HSE06 on r2SCAN geometries gives As on Ga's site at the P core of the perfect 60° dislocation in GaP (space group F-43m) (Burgers vector 1/2⟨110⟩, line along ⟨110⟩, glide plane (111), core structure: glide set, with a 5/7 ring and a single period, one defect per 15.4 Å of line) (remark: the same calculation in r2SCAN missed its lab check in Si) a defect–dislocation binding energy at EF = EV + 0.68 eV, positive for attraction of 1.37 eV and a defect–dislocation binding energy at EF = EV + 1.51 eV, positive for attraction of 1.29 eV. r2SCAN meta-GGA gives nickel on the silicon site at the undissociated 60° dislocation in cubic Si (space group Fd-3m, cubic) (Burgers vector 1/2⟨110⟩, line along ⟨110⟩, glide plane (111), core structure: glide set, with a 5/7 ring and its core atoms paired along the line, one defect per 15.4 Å of line) (remark: this method missed its lab check) a defect–dislocation binding energy at EF = EV + 0.21 eV, positive for attraction of 1.94 eV and a defect–dislocation binding energy at EF = EV + 0.34 eV, positive for attraction of 1.94 eV.